First-principles data

When Bi on Si's site in TaSi2 (space group P6222) is calculated with PBEsol on r²SCAN geometries (remark: not checked against measurements), the solution energy (against bulk Bi and bulk Si) is 3.39 eV.

We ran DFT-LDA on N/H anion-codoped Pca21 HfO2, N on 3.12% and H on 3.12% of the anion sublattice (fully relaxed Hf32O60N2H2 supercell, single-domain, x_1 along the long axis and x_3 along P, with P referenced to fluorite) (remark: not checked against measurements) and found that its piezoelectric constant d33 is -1.7 pm/V, its piezoelectric constant d31 is -1.4 pm/V, its piezoelectric constant d32 is -1.9 pm/V, its piezoelectric constant d15 is -1.6 pm/V, its piezoelectric constant d24 is 6.9 pm/V and its piezoelectric constant d33,f of a clamped film (along c) is -2.82 pm/V.

When a single Pb atom adsorbed on a free-standing 1H-MoS2 monolayer containing one substitutional Nb at one Mo site is calculated with rev-vdW-DF2 on r²SCAN+rVV10 geometries (remark: not checked against measurements), the barrier to pass through the sheet from where it lands is 7.84 eV.

We ran r²SCAN on r²SCAN+rVV10 geometries on an O atom (bonded to C, and to Cu of the surface) of intact adsorbed HCOOH on bare Cu(100) (coverage 0.99 per nm²) and found that its Bader charge of O (ground state) is -1.21 e, its Bader charge of O (with the core hole, counting its charge) is -0.75 e and its adsorbate's gain of Bader electrons with the core hole (which overstates the charge transfer) is 0.68.